Computed values

Within HSE06 hybrid DFT, BeBaPH (space group P3m1) is found to have a calculated band gap of 2.10 eV. OsNbLiSi (space group F$\bar{4}$3m) was studied in MS2 (remark: doubtful: the gap is so narrow that the bands may be inverted), where its hole mass (harmonic mean over directions) equals 0.483 m_e. Within MS-PBEl, Ga$_2$VTa (space group Amm2) (+1.6% biaxial strain parallel to (001), zero out-of-plane strain) is found to have a density of states within about 0.2 eV of the Fermi level of 0.347 states/eV per atom, a mean Fermi velocity of 3.386 10⁵ m/s, an energy relative to the unstrained cell of 8.828 meV/atom and a mean in-plane stress, positive in tension of 5.561 GPa. Within AM05, Ga$_5$AsSb$_4$ (space group R3m) (remark: doubtful: it includes the strain energy of another functional's geometry) is found to have an energy of formation of -0.17 eV per atom. Within PET-OMAD-S (machine-learned potential), SrMgAu2Ge2 (space group P-3m1) is found to have an energy of formation of -0.56 eV per atom. Within DFT-LDA, Mg$_2$GeSiSb$_4$ (space group I$\bar{4}$) (remark: doubtful) is found to have a mean electron mass of 0.34 electron masses. Within PET-OMat-S (machine-learned potential), NiTi (space group P21/m) (+1.2% shear strain between [100] and [010]) (remark: without LO-TO splitting) is found to have a top optical phonon of 240 cm⁻¹. tantalum phosphide (space group I4$_1$md) (under biaxial strain of -1.6% in the (001) plane) was studied in DFT (PBEsol), where its volume equals 15.3 Å³ per atom. Within BEEF-vdW, Ba2Ga4Te3Se5 (space group Pm) is found to have a calculated band gap of 1.26 eV. Mg$_4$STe$_3$ (space group Cm) was studied in optB88-vdW, where its volume equals 31.2 Å³ per atom. InGaSb2 (space group P2/m) was studied in DFT (PBEsol), where its density of states within about 0.2 eV of the Fermi level equals 0.525 states/eV per atom and its mean Fermi velocity equals 8.699 10⁵ m/s. TiPdNiSn (space group F-43m) was studied in DFT-LDA, where its volume equals 14.7 Å³ per atom. VInCaF$_6$ (space group P312) (-2.25% [0001] uniaxial strain, lateral dimensions fixed) was studied in r²SCAN+rVV10, where its net moment equals 0.22 μB per atom. Within DFT (PBEsol), Ta6Cr2MoCo3 (space group Immm) (remark: without LO-TO splitting) is found to have a top optical phonon of 270 cm⁻¹. Within r²SCANh, Cr$_2$S$_3$Se (space group P3m1) is found to have a calculated band gap of 0.72 eV. Within r2SCAN meta-GGA, Sn$_4$In$_2$Pd$_3$Ni$_3$ (space group Imm2) is found to have a mean distance from Pd to its 10 nearest neighbours of 2.733 Å.